DFT results

Fe2Pd(P2O7)2 in P21/c by r2SCAN+U → magnetic moment per atom 0.00 μB per atom
SrCa2Au4 in Immm by r2SCAN → spectral extent of optical hyperbolicity 0.00 eV, average interband ε₂ between 800 and 2500 nm 19
Ir2GaBiS6 in No. 11 by r2SCAN → Vzz at the Bi nucleus -47.2 ×10²¹ V/m², (Vxx − Vyy)/Vzz at the Bi site 0.90, magnitude of CQ(Bi) 482 MHz, max. NQR freq. (Bi) 74.8 MHz, Vzz at the Ga nucleus -6.04 ×10²¹ V/m², (Vxx − Vyy)/Vzz at the Ga site 0.97
GdLaO2I2 in No. 99 by r2SCAN+rVV10 → calculated E_gap 3.59 eV
SnIrRhZr in No. 119, 193Ir Mössbauer spectroscopy by r2SCAN → δIS (Ir, rel. to Ir metal) -0.24 mm/s
AlBa3Ge3 in No. 44 by r2SCAN → bulk modulus B 37 GPa
Ga5Co4Mn in No. 123 by r2SCAN → n(Ga 4p) per atom summed over filled states 2.4, Ga 4p-band center vs. EF (occupied states) -4.54 eV
Ti12CoGa3 in Pmm2 by r2SCAN → magnetic moment per atom 0.00 μB per atom